When TaVCN [Pmm2] (-0.75% uniaxial strain along [100]) is calculated with r2SCAN meta-GGA, the density of electronic states g(E) within roughly 0.2 eV on either side of the Fermi level is 0.637 states/eV per atom, the total energy per atom referenced to zero strain is 1.395 meV/atom and the stress along the uniaxial loading direction (positive for tension) is -5.919 GPa.

When tetragonal RbCuMnN₂ [P4̄m2, no. 115] (P = 3 GPa) is calculated with GGA-PBE, the density of electronic states g(E) within roughly 0.2 eV on either side of the Fermi level is 0.412 states/eV per atom, the electron spin polarization in an energy window around EF is 78.47 % and the maximum spin magnetic moment on a single atom is 2.589 μ_B.

We ran GGA-PBE on rhombohedral Mg₆As₃Bi [R3̄m, no. 166] (biaxially strained by -0.75% in the (0001) plane) and found that its density of electronic states g(E) within roughly 0.2 eV on either side of the Fermi level is 0.123 states/eV per atom.

When cubic LiRuCd₂ [Fm3̄m, no. 225] (using the LiRuGa₂ cell parameters) is calculated with RPBE, the density of electronic states g(E) within roughly 0.2 eV on either side of the Fermi level is 0.427 states/eV per atom and the average electron speed at the Fermi level is 5.637 10⁵ m/s.